Simulation summary

r2SCAN predicts that tetragonal In5AlSb6 (P-4m2) has an average volume per atom of 34 Å^3/atom.
PET-MAD-S 1.6+D3(BJ) (machine-learned potential) predicts that rhombohedral Ir4SeS3F4 (R3m) has a modulus of rigidity (Hill average) of 18.71 GPa, an E_Hill of 49.68 GPa, an elastic stiffness constant C11 of 142.9 GPa, an elastic stiffness constant C12 of 57.42 GPa, an elastic stiffness constant C13 of 17.54 GPa and an elastic stiffness constant C33 of 46.15 GPa.